1. (001)-oriented FeCoNi surface [Pnma], 14.9 Å thin film: DFT (r2SCAN) (remark: doubtful: the cells may differ in a second way, such as a distortion that only some of them made, so their differences needn't come from the stated change) WF 4.05 eV
2. LaIrAl₂ [R3m]: HSEsol electronic density of states near the Fermi level (within about 0.4 eV) 0.544 states/eV per atom
3. Y2InP [R-3m], neutral P vacancy, 28-atom cell, from the pure elements: hybrid DFT (HSE06) (remark: doubtful: it includes the strain energy of another functional's geometry) E_form 4.07 eV
4. La₂Cd₂PSbO₂ [P4mm], sulfur-on-oxygen substitution, site fraction 1/8: hybrid DFT (HSE06) ΔE_sub 3.41 eV
5. Na2UF6 [P321]: hybrid DFT (HSE06) (remark: doubtful) theoretical maximum gap around the Fermi energy 3.492 eV
6. corundum-type In₂O₃ [R3̄c], iridium-on-indium substitution, site fraction 1/12: DFT-PBEsol (remark: doubtful) total spin moment per cell 0.125 μ_B, highest spin moment of any atom 0.072 μ_B
7. KCuC₂ [P4/mmm]: MS2 CBM effective mass 0.54 mₑ
8. Hf3Cu [P4/mmm], (110) surface, 8.8 Å film: rev-vdW-DF2 (remark: doubtful) electronic density of states near the Fermi level (within about 0.2 eV) 1.239 states/eV per atom
9. (110)-oriented Y₂TeSe surface [P4mm], 8.7 Å thin film: DFT-PBEsol E_surf 0.50 J m-2
10. MgSc4Ir2Cu [R-3m], neutral Ir vacancy, 32-atom cell: HISS electronic density of states near the Fermi level (within about 0.4 eV) 0.478 states/eV per atom
11. Sr2NiGe2 [C2/m], (010) surface, 8.6 Å film: DFT-PBEsol WF 3.18 eV
12. (100)-oriented BaY₂NiO₅ surface [Immm], 3.7 Å thin film: HISS (remark: not the ground state) total magnetic moment per atom 0.22 μB per atom